First-principles data

compound, symmetry, functional, perceptual lightness L*, CIELAB a*, color parameter b*, C* (CIELAB color)
CaMg3Rh2, "P6/mmm, #191", r2SCAN, 77, 1, 1, 2
Sc2HfRh9, "P4/mmm, #123", r2SCAN, 86, 1, 17, 17
YScP, "I4/mmm, #139", r2SCAN, 66, 4, 2, 4
Ca2YMg2, Cmmm, r2SCAN, 80, 2, 10, 10
HfTi3C2, "P-3m1, #164", r2SCAN, 67, 4, -4, 6
La2CoP, Amm2, r2SCAN, 73, 0.00, 5, 5
Y2Pd3AgSn4, P-4m2, r2SCAN, 75, 2, 4, 4
Hf2Pt2In, "P4/mbm, #127", r2SCAN, 77, 3, 2, 4
SrScHfPt2, I-4m2, r2SCAN, 73, -6, 8, 10
ScZr9Al2, "P4/mmm, #123", r2SCAN, 81, 1, 4, 4
TiTa2C2, "C2/c, #15", r2SCAN, 77, -3, 6, 7
NbRh5Si, P4/mmm, r2SCAN, 79, 0.00, -7, 7
Nb10Ge6S, "P-31m, #162", r2SCAN, 78, 3, 5, 6
Ba4SrInGa5, "P-6m2, #187", r2SCAN, 75, 0.00, 1, 1
La3PdO, "Pnma, #62", r2SCAN, 79, -1, 16, 16
ScMg2Au4Al, "R-3m, #166", r2SCAN, 86, -2, 2, 3
Ca3ScHf2P6, "C2/m, #12", r2SCAN, 69, -5, 7, 9
YMg2Pd4Sn, "R-3m, #166", r2SCAN, 76, 11, 3, 12
Ca3Mg4Au4, "Immm, #71", r2SCAN, 88, 1, 8, 8
Ca4Cu3In, "Pmm2, #25", r2SCAN, 86, -2, 10, 11
TiCu7Al5, "Imm2, #44", r2SCAN, 80, 3, 1, 3
Pt3Cu2In, "Cmmm, #65", r2SCAN, 79, 3, -1, 3
Sr2RhAs, "P21/m, #11", r2SCAN+rVV10, 72, -3, 6, 7
Ta2RuSi2, "P4/mbm, #127", r2SCAN, 76, 0.00, 1, 1
RuPt2Au, "R-3m, #166", r2SCAN, 89, -1, 3, 3
MoPt2, "Cmcm, #63", r2SCAN, 82, 0.00, -1, 1
Y4NiGa12, "Im-3m, #229", r2SCAN, 85, -1, 0.00, 1
Ti2NbMo, "F-43m, #216", r2SCAN, 79, 1, 4, 4
LaScNi2Ge2, "P-3m1, #164", r2SCAN, 71, 2, -2, 2
Sc3IrZn, "Cmcm, #63", r2SCAN, 72, 7, 10, 13
SrIrPd2Al4, "R-3m, #166", r2SCAN, 79, -3, 19, 19
Li2NiAl8, "P4/mmm, #123", r2SCAN, 87, 3, 0.00, 3